At the r2SCAN level, Ag7In (space group Fm-3m, no. 225) shows a formation energy of -0.03 eV/atom.

At the HISS level, MgHg2ZnS4 (space group R3m, no. 160) shows an elastic Debye temperature of 234.8 K.

According to HSE06+D3, Li2H6PtO6 (space group P-3, no. 147) (biaxially strained by -2.25% in the (0001) plane) has a calculated smallest direct gap of 4.644 eV, an energy relative to the unstrained cell of 3.778 meV/atom and a mean in-plane stress, positive in tension of -3.212 GPa.

According to HSE06, Mg3Ti4Al (space group P4/mmm, no. 123) (lattice parameters set to Mg3Sc4Al values) has a density of states within about 0.2 eV of the Fermi level of 0.573 states/eV per atom, a spin polarisation near the Fermi level of 5.06 % and a largest spin moment on one atom of 1.302 μB.

At the HSE06 level, CaBi2HfO6 (space group R3) (-3.6% biaxial strain in the (0001) plane, other dimensions held) (remark: doubtful: two programs disagree under PBEsol) shows an energy relative to the unstrained cell of 28.39 meV/atom.

According to LDA, HfZr2CN2 (space group Imm2, no. 44) (remark: doubtful: it includes the strain energy of another functional's geometry) has a formation energy of -1.98 eV/atom.

According to PBEsol, HfNbCSb (space group P63mc, no. 186) has a density of states within about 0.2 eV of the Fermi level of 0.325 states/eV per atom, a shear modulus (Hill average) of 91.12 GPa, a Young's modulus (Hill average) of 232.0 GPa, an elastic constant C11 of 254.5 GPa, an elastic constant C12 of 116.7 GPa and an elastic constant C13 of 126.4 GPa.

According to HSE06, AuNiTe2 (space group R-3m, no. 166) (lattice parameters set to AgNiTe2 values) has a calculated band gap of 0.00 eV.

According to PET-OMAD-S (machine-learned potential), Ti2S (space group P63/mmc, no. 194) (remark: without LO-TO splitting) has a highest zone-center phonon of 369 cm-1.

At the AM05 level, HfZr2S6 (space group C2/m, no. 12) shows an electron effective mass of 0.57 m_e.

At the HSE06 level, BAl3P3Sb (space group P3m1, no. 156) shows an elastic Debye temperature of 438.3 K.

At the r2SCAN+rVV10 level, Sn2Ge3SeTe4 (space group R3m, no. 160) (biaxially strained by -1.6% in the (11-20) plane) (remark: without LO-TO splitting) shows a highest zone-center phonon of 178 cm-1.